DFT results

With HSE06 ΔSCF on r2SCAN+rVV10 geometries, we obtain for a surface Zr atom (bonded to 6 O, and to S of the adsorbate; 1.1 Å below the adsorbate-free surface's top heavy atom) beside intact adsorbed BuSH on clean m-ZrO2(-111) (at a coverage of 0.75/nm²) (remark: its lab check passed, but had no case like this; at best metastable, as a reacted form is lower; less sure for a transition metal in a compound) a Zr 3d5/2 chemical shift referenced to the substrate's own Zr 3d5/2 line of 0.09 eV.